According to DFT-r2SCAN, orthorhombic Tl<sub>2</sub>Al<sub>3</sub>P<sub>3</sub>S<sub>3</sub> (space group Pmm2) has a direction-averaged hole mass m<sub>h</sub> (harmonic mean) of 0.939 m₀.
According to DFT-PBEsol, Bi2PbO5 (space group Cmc21) has a direction-averaged hole mass m<sub>h</sub> (harmonic mean) of 1.636 m₀ and a median photon energy of the optical transitions of 5.349 eV.
At the DFT-PBEsol level, monoclinic CsPF<sub>4</sub> (space group C2) shows a calculated direct band gap of 4.442 eV.
At the DFT-r2SCAN level, hexagonal LiInC (space group P6<sub>3</sub>/mmc) shows a calculated band gap of 0.35 eV.
At the OFR2 level, triclinic C<sub>18</sub>H<sub>12</sub>N<sub>2</sub>O<sub>2</sub> (space group P-1) (remark: doubtful: it includes the strain energy of another functional's geometry) shows a heat of formation of -0.11 eV per atom.
At the HSEsol+SOC level, Hf2Mn (space group I4/mmm) shows a density of states N(E) averaged over approximately E<sub>F</sub> ± 0.2 eV of 0.875 states/eV per atom and a Fermi velocity averaged over the Fermi surface of 3.216 10⁵ m/s.
At the BEEF-vdW level, LaAu2 (space group Cmmm) shows a heat of formation of -0.81 eV per atom.
At the r2SCAN+rVV10 level, tetragonal CrCoPt<sub>6</sub> (space group P4mm) (-1% isotropic strain within the (001) plane) shows a calculated band gap of 0.00 eV.
At the optB88-vdW level, tetragonal calcium carbide (space group I4/mmm) shows a calculated band gap of 1.50 eV.
At the MN12-SX level, orthorhombic RhNiCu<sub>2</sub>Al<sub>4</sub> (space group Imma) shows a density of states N(E) averaged over approximately E<sub>F</sub> ± 0.4 eV of 0.231 states/eV per atom.
At the DFT-r2SCAN level, tetragonal BaCuPTe<sub>4</sub> (space group I-4) shows a C<sub>33</sub> of 23.16 GPa, a C<sub>44</sub> of 8.44 GPa, a Poisson's ratio (Hill) of 0.350, a polycrystalline longitudinal sound velocity of 2.683 km/s and a Debye temperature from elastic wave velocities of 129.7 K.
According to DFT (LDA), Mo4Ir (space group I4/m) has a calculated band gap of 0.00 eV.